First-principles data

gaseous tert-butanethiol (tBuSH), C atom (bonded to 3 C and S), isolated molecule / PBEsol ΔSCF on r²SCAN+rVV10 geometries / C 1s photoelectron peak position on a vacuum-referenced binding-energy scale calibrated with one experimental line 291.65 eV / EB(C 1s) − EB(C 1s of C bonded to 4 H in gas-phase CH₄) 0.81 eV
H interstitial at SiO₂/4H-SiC interfaces on the two polar faces, 4.6 Å into the 4H-SiC from interface 1, the Si face, (0001), of 4H-SiC against SiO2, bonded to 1 C + 1 Si at charge +1, bonded to 3 Si at charge -1 / HSE06 (remark: one site in one model; a metastable level; this method missed its lab check) / E(+1/0) − EV in terms of the 4H-SiC valence band edge 2.31 eV / +1/0 defect level measured down from the conduction-band bottom of 4H-SiC 0.83 eV / (+1/0) charge transition level above the VBM of amorphous SiO₂ 4.42 eV / thermodynamic transition level (+1/0), energy below the conduction band minimum of amorphous SiO₂ 3.05 eV
amorphous In-Ga-Zn oxide (In:Ga:Zn = 1:3:2), Zn atom (bonded to 4 O; 3.76 Å from the defect) at an O vacancy (charge +2; the missing O was bonded to 1 Ga and 2 Zn; nearest metals Zn at 2.4 Å, Zn at 2.6 Å, Ga at 2.8 Å, Ga at 3.4 Å and Ga at 3.4 Å) / LAK on r²SCAN geometries (remark: such values missed their lab check; a learned potential made the glass) / ⁶⁷Zn quadrupole coupling constant (C_Q) 22.2 MHz
free-standing ZrO₂ slab (parent phase: polar orthorhombic Pca21, orientation: (111), cation layers: 5), polar axis c, at +1.5% biaxial strain, with 1 × (OH⁻ added on the positive face and H⁺ added on the negative face) per 47 Å² cell / LDA on r²SCAN+rVV10 geometries (remark: not checked against measurements; sensitive to the arrangement of H) / vacuum level difference between the polar faces (positive minus negative) 0.48 eV
zinc oxide (ZnO), H-vacancy pair (Hᵢ–V_{O}), net spin 0 μB at charge +3 and 1 μB at charge +2, in a metastable form at charge +3 / r2SCAN (remark: one charge is never the lowest (negative U); the pair isn't bound at some charges; such values missed their lab check) / Franck–Condon shift dFC in charge state +3, from the geometry of charge state +2 1.06 eV
P at the Mo/TiN coincidence phase boundary, (110) plane of Mo against the Ti-terminated (111) plane of TiN, most stable site, one solute atom per 0.98 nm², matched at 14:13 surface cells, rotated by 0.8°, TiN strained by 0.2% and -2.7% / r2SCAN (remark: an idealized interface, with no sites tried inside the TiN) / d_min(P-Mo) at the P solute 2.60 Å / d_min(P-Ti) at the P solute 2.68 Å / d_min(P-N) at the P solute 3.55 Å / P solute charge from Bader analysis -1.22 e / V_Voronoi of the P solute 15.7 Å³
phosphosilicate glass (P/Si molar ratio 0.125, simulated as Si₃₂P₄O₇₄), one CO molecule, at one cell's bottleneck, in a ring of 8 Si and 8 O atoms, centred 1.76 Å from the nearest atom of the undisturbed glass, closest contact C to O 2.41 Å / r²SCAN+rVV10 (remark: not checked against measurements; the glass is a bond-switching model) / permeation activation energy EP (maximum along the most favorable pathway through the glass, measured from the free gas) 1.04 eV / diffusion barrier (highest point on the lowest-barrier path through the glass, relative to the lowest-energy site) 1.34 eV / ΔZPE (permeation barrier) 0.05 eV
In-Ga-Zn oxide (amorphous, 2:2:1 metal atomic ratio), hydroxyl's O at interstitial H (charge +1) / r²SCAN with a full core hole (remark: such values missed their lab check; a learned potential made the glass; some sites include a lasting rearrangement of the glass) / O K-edge onset shift relative to the same atom without the defect, averaged over 16 sites 1.79 eV / O K-edge absorption onset shift relative to the same atom without the defect, minimum over 16 sites 1.01 eV / shift of the O K-edge absorption threshold with respect to the same atom in the absence of the defect, maximum across 16 sites 2.59 eV / O K-edge NEXAFS onset shift scatter (1σ, N = 16 sites) 0.43 eV / ΔE_onset at the O K absorption edge (same atom, with defect minus without), mean over the 3 sites with 1 Ga + 1 Zn coordination 1.87 eV / ΔE_onset at the O K absorption edge (same atom, with defect minus without), mean over the 3 sites with 1 In + 1 Ga coordination 1.22 eV
uncovered (0001) face of ruthenium, Si atom (bonded to H, and to 3 Ru of the surface) of intact adsorbed SiH2, coverage 0.99 per nm² / r²SCAN ΔSCF on r²SCAN+rVV10 geometries (remark: not checked against measurements; partly dissociated, with a bond stretched by over 18%; at best metastable, as a reacted form is lower) / Si 2p3/2 chemical shift from silicon bonded to 2 H in the free SiH₂ molecule, vacuum-referenced by adding the adsorbate-free surface's work function -4.06 eV / initial-state component of the Si 2p3/2 XPS chemical shift with respect to Si coordinated by 2 H in gaseous SiH₂, after addition of the adsorbate-free substrate's work function 0.35 eV / relaxation contribution to the Si 2p3/2 chemical shift relative to Si bonded to 2 H in the free SiH₂ molecule, after addition of the adsorbate-free substrate's work function -4.41 eV
N₂ on the Ni/Si-terminated NiSi(010) surface (b < a < c setting) / RPBE//rev-vdW-DF2 (remark: the same calculation in rev-vdW-DF2 missed its lab check) / ΔE_ads (negative for stable adsorption) 0.04 eV / reaction energy of formation from gaseous NH₃ and gaseous H₂ 1.65 eV
ZnInGaO4 (space group R3m), Ge on Ga's site, ordered model, charge +1, no free-carrier scattering, 1e20 defects/cm³ / HSE06 (partly with r²SCAN force constants) + T-matrix and Boltzmann transport (remark: the same calculation in r2SCAN missed its lab check on dopants that give free carriers; the defect's scattering is probably a little low; the real, disordered material conducts heat much less well) / mean phonon-defect scattering rate τ⁻¹ at 0.5 THz from the force-constant perturbation VK alone 0.0022 ns⁻¹ / mean phonon-defect scattering rate τ⁻¹ at 1 THz from the force-constant perturbation VK alone 0.030 ns⁻¹ / mean phonon-defect scattering rate τ⁻¹ at 1.5 THz from the force-constant perturbation VK alone 0.13 ns⁻¹ / mean phonon-defect scattering rate τ⁻¹ at 2 THz from the force-constant perturbation VK alone 0.45 ns⁻¹ / mean phonon-defect scattering rate τ⁻¹ at 3 THz from the force-constant perturbation VK alone 14 ns⁻¹ / mean phonon-defect scattering rate τ⁻¹ at 4 THz from the force-constant perturbation VK alone 6.6 ns⁻¹
clean (111) facet of Cu, reaction [C4H9S]* + Hf(NEtMe)4 → NEtMe* + [C4H9S]Hf(NEtMe)3* (Hf(NEtMe)4 = tetrakis(ethylmethylamido)hafnium) at a full inhibitor layer of butanethiol (bound by BuSH → C4H9S* + ½ H2; 6.1 per nm²), 1.48 nm² cell / rev-vdW-DF2//r²SCAN+rVV10 (remark: not checked against measurements; a higher saddle may lie on the way; a surface atom is drawn up, over an unknown barrier; an inhibitor lifts off the surface, over an unknown barrier; from a constrained structure, not a true saddle) / ETS − E(separated reactants) 1.69 eV / reaction barrier from the adsorbed state 2.22 eV